Simulation summary

hexagonal Rh5B4 (rhodium boride) (P6_3/mmc) by DFT (PBE) => density 9.42 g/cm3, E_hull (compound itself excluded from the hull) -18 meV per atom, cohesive energy of the solid 6.33 eV/atom, D(E_F) 0.45 per eV per atom [experiment: density 9.6 g/cm³ (hexagonal, theoretical density from lattice)]
hexagonal YbNi2H6 (ytterbium nickel hydride) (P6/mmm) by r2SCAN meta-GGA => density 7.26 g/cm3, cohesive energy of the solid 3.18 eV/atom, D(E_F) 0.466 per eV per atom
2H-WTe2 by DFT (PBE) => density 8.62 g/cm3, E_hull (compound itself excluded from the hull) 28 meV per atom, cohesive energy of the solid 4.48 eV/atom [experiment: WTe2 (Pmn21): density 9.43 g/cm³]
rhombohedral CaNi2Ge (calcium nickel germanide) (R-3m) by r2SCAN meta-GGA => density 6.22 g/cm3, E_hull (compound itself excluded from the hull) 32 meV per atom, cohesive energy of the solid 4.23 eV/atom, D(E_F) 0.28 per eV per atom
hexagonal V3O7 (vanadium oxide) (P6_3/m) by PBE+U => density 2.73 g/cm3, D(E_F) 0.15 per eV per atom [experiment: V3O7 (C2/c): density 3.58 g/cm³]
cubic Cs2MgSi4 (cesium magnesium silicide) (F-43m) by r2SCAN meta-GGA => density 3.11 g/cm3, E_hull (compound itself excluded from the hull) 16 meV per atom, cohesive energy of the solid 3.23 eV/atom
cubic Rh-Pt-Ga compound RhPtGa2 (Fm-3m) by DFT (PBE) => density 12.37 g/cm3, E_hull (compound itself excluded from the hull) 108 meV per atom, cohesive energy of the solid 4.66 eV/atom, D(E_F) 0.79 per eV per atom
Ba2RhIrN2 (C2/m) by r2SCAN+rVV10 => density 7.42 g/cm3, E_hull (compound itself excluded from the hull) 47 meV per atom, cohesive energy of the solid 5.23 eV/atom
Tl2VBr4F2 (I4/mmm) by r2SCAN+rVV10 => density 5.81 g/cm3, E_hull (compound itself excluded from the hull) 16 meV per atom, cohesive energy of the solid 3.52 eV/atom
orthorhombic FeCl3 (iron chloride) (Imm2) by r2SCAN+U => density 2.35 g/cm3 [experiment: FeCl3 (R-3): density 2.9 g/cm³ (given as specific gravity)]
orthorhombic Y2CoN3 (yttrium cobalt nitride) (Immm) by r2SCAN meta-GGA => density 6.18 g/cm3, E_hull (compound itself excluded from the hull) 49 meV per atom, cohesive energy of the solid 5.81 eV/atom, D(E_F) 0.16 per eV per atom
Cs2PdF4 (P42/mnm) by r2SCAN+rVV10 => density 4.58 g/cm3, cohesive energy of the solid 3.75 eV/atom
monoclinic MnVF5 (manganese vanadium fluoride) (C2/c) by r2SCAN meta-GGA => density 3.62 g/cm3, E_hull (compound itself excluded from the hull) 9 meV per atom, cohesive energy of the solid 4.86 eV/atom
monoclinic K4As4O9 (Pm) by r2SCAN meta-GGA => density 3.21 g/cm3, E_hull (compound itself excluded from the hull) 14 meV per atom, cohesive energy of the solid 4.04 eV/atom
Hf(TeO3)2 (P21/c) by DFT (PBE) => density 5.10 g/cm3, E_hull (compound itself excluded from the hull) 13 meV per atom, cohesive energy of the solid 5.15 eV/atom
monoclinic I2O5 (Pc) by r2SCAN meta-GGA => density 4.86 g/cm3, E_hull (compound itself excluded from the hull) 15 meV per atom, cohesive energy of the solid 2.59 eV/atom [experiment: I2O5 (P21/c): density 4.98 g/cm³ (298 K)]